First-principles data

Formula	Space group	System	Functional	Remark	Result
Q³ α-cristobalite SiO2(101) surface (4.9 SiOH nm⁻²)	-	band of the C-C stretch of CH bonded to two C and Ru (mixed with the bend of CH bonded to two C and Ru; the lower in wavenumber of 2 such; 2 modes per cell) at the reacting site after the step O-H* + Ru(EtCp)(dmpd) → O-Ru(EtCp)* + Hdmpd (dmpd = 2,4-dimethylpentadienyl), cell covering 1.6 square nanometres	DFT (PBEsol)	such values missed their lab check in r2SCAN+rVV10; the product may have lower forms	harmonic band position averaged over modes with intensities as weights 1342 1/cm
Rh2Si	Pnma	Si vacancy	PBEsol + defect scattering theory	not checked against measurements	Δρ0,avg/c in the dilute limit 26.3 μΩ cm per at.%
amorphous InGaO_x (In/Ga = 1/2)	-	Ga atom (bonded to 5 O; 3.66 Å from the defect) at an O vacancy (charge +2; the missing O was bonded to 2 In and 2 Ga; nearest metals In at 2.1 Å, Ga at 2.4 Å, Ga at 2.5 Å, In at 2.5 Å and Ga at 3.6 Å)	DFT (r2SCAN)	such values missed their lab check; a learned potential made the glass	⁷¹Ga quadrupole coupling constant (C_Q) 13.0 MHz; quadrupole asymmetry parameter η 0.55
In3AlAs4	P-43m	P_{Al}, alloy with an ordered atomic arrangement	DD-RSH-CAM	-	PL FWHM (300 K, hole capture, initial charge +1) 0.26 eV